{"formula": "bare Si(100), with buckled dimers (p(2×2))", "case": "reaction SiMe3(NMe2) → SiMe3* + NMe2* (dissociative adsorption), 1.18 nm² cell", "xc": "r2SCAN+rVV10", "zero-point vibrational contribution to the activation energy out of the adsorbed precursor state [eV]": -0.02, "zero-point vibrational contribution to the energy of the activated complex, relative to the separated reactants [eV]": -0.01, "ZPE correction to the adsorption energy of the unreacted adsorbed state [eV]": 0.01, "ZPE correction to the reaction energy, separated reactants → product [eV]": 0.02}
{"formula": "amorphous SiO₂ with 4.1 × 10¹⁴ OH groups/cm²", "case": "reaction O-H* + SiMe3(NHSiMe3) → O-SiMe2(NHSiMe3)* + CH4 (first ligand exchange), periodic cell with a 1.45 nm² cross section", "xc": "r2SCAN+rVV10", "remark": "one patch of a glass that a learned potential made", "ZPVE correction to ΔE‡ referenced to the adsorbed reactants [eV]": -0.12, "zero-point correction to E_TS − E(separated reactants) [eV]": -0.08, "ZPE correction to the pre-reaction adsorption energy [eV]": 0.04, "change in zero-point energy from isolated reactants to isolated products [eV]": -0.03}